Calculated properties

formula  system  functional  remark  desorption energy (E_des) of the etch product [eV]
fivefold site of GaF3(01-12)  reaction GaI3* → Ga vacancy + GaI3(g) at a top Ga atom (originally bonded to 5 F), 2.01 nm² cell  RPBE//r2SCAN+rVV10  not checked against measurements; a state may be metastable  0.53
surface-chlorinated monoclinic HfO2(-111) (Cl coverage: 9.2 atoms/nm²)  reaction Hf(C2H5)3* + Cl* → Hf vacancy + HfCl(C2H5)3(g) at a top Hf atom (originally bonded to 4 O and 3 Cl), 1.31 nm² cell  ωB97M-V//r2SCAN+rVV10  not checked against measurements; includes the strain of a crowded layer; may include a rearrangement of the surface  1.82
fluorinated α-Al2O3(0001), with 15.3 F per nm²  reaction Al(HCOO)2* + F* → Al vacancy + AlF(HCOO)2(g) at a top Al atom (originally bonded to 3 O and 3 F), 1.37 nm² cell  rev-vdW-DF2//r2SCAN+rVV10  not checked against measurements  2.62
InF3(01-12) surface  reaction InCl* + 2 F* → In vacancy + InF2Cl(g) at a top In atom (originally bonded to 6 F), 1.17 nm² cell  ωB97M-V//r2SCAN+rVV10  not checked against measurements  4.55
bare (010) surface of β-Ga2O3  reaction GaCl3(TMEDA)* + 3 H* (on O) → Ga vacancy holding 3 H + GaCl3(TMEDA)(g) (TMEDA = tetramethylethylenediamine) at a top Ga atom (originally bonded to 3 O), 1.37 nm² cell  HSE06-D3(BJ)//r2SCAN+rVV10  not checked against measurements; a state may be metastable; the surface is metastable, as it has a lower form  3.02
fluorinated bixbyite Y2O3(111), F areal density 3.1 × 10¹⁴ cm⁻²  reaction Y(CH3)3* → Y vacancy + Y(CH3)3(g) at a top Y atom (originally bonded to 3 O and 3 F), 1.94 nm² cell  ωB97M-V//r2SCAN+rVV10  not checked against measurements; a state may be metastable  8.18
NiCl2(10-14)  reaction Ni(acac)2* → Ni vacancy + Ni(acac)2(g) at a top Ni atom (originally bonded to 5 Cl), 1.44 nm² cell  RPBE//r2SCAN+rVV10  not checked against measurements; another spin state is close in energy; its electronic state is in doubt  -1.13
CuCl2(001)  reaction Cu(CH3)* + Cl* → Cu vacancy + CuCl(CH3)(g) at a top Cu atom (originally bonded to 4 Cl), 1.67 nm² cell  HSE06-D3(BJ)//r2SCAN+rVV10  not checked against measurements; a lower magnetic state may exist; a state may be metastable; an electron also moves, which the equation doesn't show; its electronic state is in doubt  2.88
β-ZrF4(100) bearing one additional ZrF4 unit  reaction Zr* + 4 F* → ZrF4(g) at the added Zr atom (originally bonded to 6 F), 1.54 nm² cell  HSE06-D3(BJ)//r2SCAN+rVV10  not checked against measurements  1.63
α-AlF3(01-12) with one added AlF3 unit  reaction Al(NH3)* + 3 F* → AlF3(NH3)(g) at the added Al atom (originally bonded to 5 F), 1.92 nm² cell  RPBE//r2SCAN+rVV10  not checked against measurements; a state may be metastable  1.10
amorphous-phase HfOF2  reaction HfCl* + 3 F* → Hf vacancy + HfF3Cl(g) at a top Hf atom (originally bonded to 6 F), 1.39 nm² cell  rev-vdW-DF2//r2SCAN+rVV10  not checked against measurements; one site of one small amorphous model  2.19
Ru(0001) with an adatom  reaction RuCl2(PMe3)* → RuCl2(PMe3)(g) at the added Ru atom (originally bonded to 3 Ru), 1.57 nm² cell  rev-vdW-DF2//r2SCAN+rVV10  not checked against measurements; a state may be metastable; another spin state is close in energy; its electronic state is in doubt  4.29
F-terminated wurtzite ZnO(10-10) with 11.9 F/nm²  reaction Zn(HCOO)2* → Zn vacancy + Zn(HCOO)2(g) at a top Zn atom (originally bonded to 4 F and 1 O), 1.34 nm² cell  r2SCAN+rVV10  not checked against measurements; the surface is metastable, as it has a lower form  3.14
HfF4(100) surface  reaction Hf(PMe3)* + 4 F* → Hf vacancy + HfF4(PMe3)(g) at a top Hf atom (originally bonded to 6 F), 1.52 nm² cell  r2SCAN+rVV10  not checked against measurements  4.45
LaF3(0001) surface  reaction La(acac)2* + F* → La vacancy + LaF(acac)2(g) at a top La atom (originally bonded to 9 F), 1.33 nm² cell  r2SCAN+rVV10  not checked against measurements; a state may be metastable  5.61
amorphous-phase AlOF  reaction Al(NH3)* + 3 F* → Al vacancy + AlF3(NH3)(g) at a top Al atom (originally bonded to 4 F and 2 O), in a rebuilt form of the surface, 1.39 nm² cell  ωB97M-V//r2SCAN+rVV10  not checked against measurements; a state may be metastable; one site of one small amorphous model  4.82